First-principles data

We ran PBE+D3 on a neutral N interstitial in hcp Mg in P63/mmc (36-atom cell) and found that its density of states within about 0.4 eV of the Fermi energy is 0.328 states/eV per atom.

We ran PBEsol on Zn substituting for Cu (next to 4 Co, 4 Cu and 4 Fe) in Fe2Co3Cu3 in P4mm (8.33% Zn) and found that its density of states within about 0.4 eV of the Fermi energy is 0.866 states/eV per atom, its spin polarization near the Fermi level is -45.89 %, its total spin moment per cell is 38.3 Bohr magnetons and its largest local spin magnetic moment μ_spin is 2.594 Bohr magnetons.

We ran PBE on a gallium-on-ruthenium substitution in tetragonal MoRuK2O6 in P4/mmm (1 of 4 replaced) and found that its density of states within about 0.4 eV of the Fermi energy is 0.334 states/eV per atom.

We ran PBEsol on a lead-on-aluminum substitution (next to 9 Al and 5 Ru) in tetragonal Al3Ru2 in I4/mmm (1 of 15 replaced) and found that its density of states within about 0.4 eV of the Fermi energy is 0.313 states/eV per atom.

We ran SCAN on a neutral oxygen interstitial defect in rhombohedral PtTe in R-3m (28-site supercell) and found that its density of states within about 0.4 eV of the Fermi energy is 0.405 states/eV per atom.

When monoclinic SnVSe4 in P2/m is calculated with rev-vdW-DF2, the density of states within about 0.4 eV of the Fermi energy is 0.627 states/eV per atom, the spin polarization near the Fermi level is 28.74 % and the largest local spin magnetic moment μ_spin is 0.702 Bohr magnetons.

When a zinc-on-silver substitution (site 2 of 3) in dyscrasite (Ag3Sb) in Pmm2 (-0.5% equibiaxial strain parallel to (001), Zn doping level 16.7%) is calculated with WC, the density of states within about 0.4 eV of the Fermi energy is 0.283 states/eV per atom.

When Co substituting for Fe in LiFeP in P4/nmm (1 in 8) is calculated with LDA, the density of states within about 0.4 eV of the Fermi energy is 0.459 states/eV per atom.